SiO2(101) (α-cristobalite, 4.9 single silanols/nm²), loss peak (mostly the O-H stretch of OH bonded to Ru and Si) in the infrared difference spectrum (after less before, reacting groups only, field normal to the surface, 20 cm-1 line width) of the step O-Ru(C5H5)* + H2O + H2O → O-Ru(OH)* + CpH + H2O (earlier: RuCp2 binds at O-H and loses Cp as CpH), simulation cell of 1.6 nm²
functional: r2SCAN+rVV10
remark: not checked against measurements; the product may have lower forms
per-cell reduction in infrared intensity IIR, from peak height as a single-line equivalent: 7.8 km/mol

amorphous InGaZnO4 with 6.9 OH per nm², loss peak (mostly the O-H stretch of hydrogen-bonded OH bonded to Ga and In; the higher in wavenumber of 2 such) in the infrared difference spectrum (after less before, reacting groups only, field normal to the surface, 20 cm-1 line width) of the step O-SiH2(NEt2)* + H2O → O-SiH2(OH)* + HNEt2 (earlier: SiH2(NEt2)2 binds at O-H and loses NEt2 as HNEt2), 1.2 nm² cell
functional: r2SCAN+rVV10
remark: not checked against measurements; one small patch, and a learned potential made the glass; the product may have lower forms
per-cell reduction in infrared intensity IIR, from peak height as a single-line equivalent: 11 km/mol

AlN(10-10) with 1 ML NH2 atop surface Al and 1 ML H atop surface N (one per site), loss peak (mostly the N-H stretch of weakly hydrogen-bonded NH bonded to three Al) in the infrared difference spectrum (after less before, reacting groups only, field normal to the surface, 20 cm-1 line width) of the step N-H* + SiMe3(NMe2) → N-SiMe3* + HNMe2, simulation cell of 0.9 nm²
functional: r2SCAN+rVV10
remark: not checked against measurements; the product may have lower forms
per-cell reduction in infrared intensity IIR, from peak height as a single-line equivalent: 32 km/mol

bare Ru(0001), loss peak (mostly the symmetric C-H stretch of CH2 bonded to C and Zn) in the infrared difference spectrum (after less before, reacting groups only, field normal to the surface, 20 cm-1 line width) of the step ZnEt* → Zn* + Et* (earlier: ZnEt2 dissociates at its bond to Et), 1.0 nm² cell
functional: r2SCAN+rVV10
remark: not checked against measurements; the product may have lower forms
per-cell reduction in infrared intensity IIR, from peak height as a single-line equivalent: 8.7 km/mol

hydroxylated monoclinic ZrO2(001) (bridging OH density 7.5 nm⁻²), loss peak (mostly the O-H stretch of hydrogen-bonded OH bonded to two Zr) in the infrared difference spectrum (after less before, reacting groups only, field normal to the surface, 20 cm-1 line width) of the step O-H* + SiMe3(NMe2) → O-SiMe3* + HNMe2, simulation cell of 1.1 nm²
functional: r2SCAN+rVV10
remark: not checked against measurements; the product may have lower forms
per-cell reduction in infrared intensity IIR, from peak height as a single-line equivalent: 14 km/mol

pristine Mo(110) slab, loss peak (mostly the O-H stretch of OH bonded to three Mo) in the infrared difference spectrum (after less before, reacting groups only, field normal to the surface, 20 cm-1 line width) of the step OH* → O* + H* (earlier: OH is adsorbed alone), simulation cell of 1.1 nm²
functional: r2SCAN+rVV10
remark: not checked against measurements; the product may have lower forms
per-cell reduction in infrared intensity IIR, from peak height as a single-line equivalent: 46 km/mol

OH-terminated Si(111) (one OH per surface Si atom), loss peak (mostly the O-H stretch of OH bonded to Si) in the infrared difference spectrum (after less before, reacting groups only, field normal to the surface, 20 cm-1 line width) of the step O-H* + SiMe3(NMe2) → O-SiMe3* + HNMe2, simulation cell of 1.2 nm²
functional: r2SCAN+rVV10
remark: not checked against measurements; an idealized termination; the product may have lower forms
per-cell reduction in infrared intensity IIR, from peak height as a single-line equivalent: 46 km/mol

β-Si3N4(0001) with 6.0 NH2/nm² and 6.0 NH/nm², loss peak (mostly the N-H stretch of weakly hydrogen-bonded NH bonded to two Si) in the infrared difference spectrum (after less before, reacting groups only, field normal to the surface, 20 cm-1 line width) of the step N-H* + HfI4 → N-HfI3* + HI, simulation cell of 1.5 nm²
functional: r2SCAN+rVV10
remark: not checked against measurements; the product may have lower forms
per-cell reduction in infrared intensity IIR, from peak height as a single-line equivalent: 30 km/mol